Simulation summary

ordered K2NaAlAs1.5P0.5 [Cm, No. 8]; GGA-PBE; electron effective mass 0.16 mₑ
Ge2SSe [P21/m]; vdW-DF-cx; electron effective mass 0.24 mₑ
SnGeSe2 [P21/m]; rev-vdW-DF2; electron effective mass 0.21 mₑ
PbI2 [Cmce, No. 64], two-dimensional crystal, layer number N = 1; rSCAN; electron effective mass 0.28 mₑ